Computed values

With PBEsol, we obtain for SnSb2As (Pmm2) (remark: doubtful: the cell and its end members may not have kept one structure) an energy of mixing from SnSb3 and SnAs3 in the Pmm2 structure of 12.75 meV/atom.